| Crystal | System | Theory | Bader atomic charge of La [e] | Total Bader charge of the ligands [e] | Δz of the La atom (positive outward) [angstrom] | d$_{min}$(La–surface) [angstrom] | Number of surface bonds retained by the La atom |
|---|---|---|---|---|---|---|---|
| bare hexagonal La2O3(0001) | top La atom (originally bonded to 6 O) carrying 2 HCOO (the surface has 2 H on its O atoms), 1.20 nm² cell | r2SCAN+rVV10 | 2.14 | -1.64 | 0.09 | 2.28 | 6 |